First-principles data

## cubic NbC [Fm-3m], vacancy-assisted Sn migration, on C's site, paired with a vacancy of C, rich limits set by the pure elements or spontaneous vacancies, ignoring other compounds
optB86b-vdW on r2SCAN geometries results
remark: the same calculation in r2SCAN missed its lab check; diffusion in real samples may be far faster
Q with thermal equilibrium vacancies (Nb-rich limit): 2.88 eV
Q with thermal equilibrium vacancies (C-rich limit): 3.00 eV

## tetragonal Ru₂Al₃ [I4/mmm], vacancy-assisted W migration, on Al's site, paired with a vacancy of Al, rich limits set by the pure elements or spontaneous vacancies, ignoring other compounds
r2SCAN results
remark: this method missed its lab check; diffusion in real samples may be far faster
Q with thermal equilibrium vacancies (Ru-rich limit): 3.50 eV
Q with thermal equilibrium vacancies (Al-rich limit): 4.77 eV